Computed values

Calculations on tetragonal ZnIr3Ca2Ge4 (P-4m2) with r²SCAN yield an average Bader charge of Ca of 1.43 e, an average Bader charge of Ir of -1.24 e, an average Bader charge of Zn of 0.28 e and an average Bader charge of Ge of 0.14 e.

Calculations on orthorhombic Pt2Ni5Fe (Pbam) with r²SCAN yield an average Bader charge of Fe of 0.74 e, an average Bader charge of Ni of 0.17 e and an average Bader charge of Pt of -0.80 e.

With r2SCAN+rVV10, we obtain for triclinic C7H4Ag2O6S (P-1) an average Bader charge of Ag of 0.72 e, an average Bader charge of H of 0.23 e, an average Bader charge of C of 0.30 e, an average Bader charge of O of -1.30 e and an average Bader charge of S of 3.38 e.

Calculations on trigonal Cr2Ga4O9 (P-3c1) with r2SCAN+U yield an average Bader charge of Ga of 2.00 e, an average Bader charge of Cr of 1.87 e and an average Bader charge of O of -1.31 e.

Calculations on orthorhombic CrMo2V2 (Cmcm) with r²SCAN yield an average Bader charge of V of 0.59 e, an average Bader charge of Mo of -0.55 e and an average Bader charge of Cr of -0.10 e.

With r²SCAN, we obtain for orthorhombic Pr5Si3N9 (Cmce) an average Bader charge of Pr of 1.98 e, an average Bader charge of Si of 3.16 e and an average Bader charge of N of -2.15 e.

With r²SCAN, we obtain for monoclinic PdCu2Se3 (C2/m) an average Bader charge of Cu of 0.43 e, an average Bader charge of Pd of 0.26 e and an average Bader charge of Se of -0.38 e.

With r²SCAN, we obtain for hexagonal SnPd2Sb (P-6m2) an average Bader charge of Pd of -0.52 e, an average Bader charge of Sn of 0.67 e and an average Bader charge of Sb of 0.37 e.